Calculated properties

formula  case  theory  remark  net s spin on the atom (in its PAW sphere) [electrons]  net p spin on the atom (in its PAW sphere) [electrons]
amorphous InGaZnO4 of low density (4.75 g/cm³)  O atom (neighbours Ga at 1.85 Å (which has 4 O), Zn at 1.90 Å (4 O), Zn at 1.94 Å (4 O); 2.35 Å from the defect) at interstitial H (charge 0; as H on metal; nearest metals Zn at 1.8 Å, Zn at 1.8 Å, In at 2.7 Å, Ga at 2.9 Å and In at 3.1 Å)  HSE06 on r²SCAN geometries  a learned potential made the glass; the structure isn't a minimum in HSE06; this form is never the stable one in HSE06  0.006  0.105